Computed values

Formula & Symmetry & System & Theory & Remark & Electron effective mass m* [m₀] \\
\hline
Li3AsO4 (lithium arsenate) & Pmn21 & (001) in-plane biaxial strain of +0.5% & r2SCAN+D4 & - & 0.60 \\
ordered MoS1.5Se0.5 & P3m1 & -3% [0001] uniaxial strain, lateral dimensions fixed & GLLB-SC & - & 0.55 \\
ordered ZnSn0.5Si0.5O3 & R3 & (0001) in-plane biaxial strain of +2.4% & PBE+D3(BJ) & - & 0.23 \\
Mg2Zn3O5 & R-3m & -1% uniaxial strain along [11-20] & DFT-PBE & - & 0.25 \\
VTaO4 & P-4m2 & - & MS2 & doubtful & 0.71 \\
MoSeTe & P-6m2 & - & PBE+D3(BJ) & doubtful & 0.48 \\
ordered Bi2Se1.5Te1.5 & - & two-dimensional crystal & DFT-PBE & - & 0.10 \\
Ge2Sc2Te5 & P-3m1 & uniaxial strain ∥ [1-100]: +2% & DFT (LDA) & - & 0.42 \\
GaB3N3P & Cm & - & PBE+D3(BJ) & - & 0.64 \\
layered perovskite KLaTiO4 & - & - & DFT (LDA) & - & 0.78 \\
Na2SiO3 (sodium metasilicate) & Cmc21 & (010) in-plane biaxial strain of -1% & r2SCAN+D4 & - & 0.47 \\
AgBiI4 (silver bismuth tetraiodide) & Imma & under +1.5% shear between [100] and [001] & vdW-DF & doubtful & 0.45 \\